Crystal; Method; Remark; Mass density ρm [g/cc]; Mean number of nearest neighbours; Mean bond length [Å]; ΔEf [eV/atom]
amorphous Fe₀.₈₃B₀.₁₇; r²SCAN; a learned potential made the glass; 7.418; 12.3; 2.490; 0.0452